DFT results

the gas-phase addition MoOCl3 + Si2H6 → Mo(SiH3O)(SiH3)Cl3 | ωB97M-V//ωB97X-D3(BJ) (ωB97X-V for some structures) (remark: not checked against measurements) | activation enthalpy at 298 K (from separated reactants, doublet path) 68.6 kJ/mol
the gas-phase addition Nb((CH3)3CN)(N(CH3)2)3 + N2H4 → Nb((CH3)3CNH)(N(CH3)2)3(NH2NH) | PW6B95-D3(BJ)//ωB97X-D3(BJ) (remark: not checked against measurements) | activation enthalpy at 298 K (from separated reactants, singlet path) 75.6 kJ/mol
gas-phase abstraction Sc(Me-amd)3 + H → Sc(CH3NC(CH2)NCH3)(Me-amd)2 + H2, Me-amd: N,N'-dimethylacetamidinate | PBE0-D3(BJ)//ωB97X-D3(BJ) (remark: the same calculation in ωB97M-V missed its lab check on activation energies) | activation enthalpy at 298 K (from separated reactants, doublet path) 17.4 kJ/mol
gas-phase ligand exchange Ti(CH3)2Cp2 + Zn(C2H5)2 → Ti(C2H5)(CH3)Cp2 + Zn(C2H5)(CH3) | PBE0-D3(BJ)//ωB97X-D3(BJ) (remark: not checked against measurements) | activation enthalpy at 298 K (from separated reactants, singlet path) 86.4 kJ/mol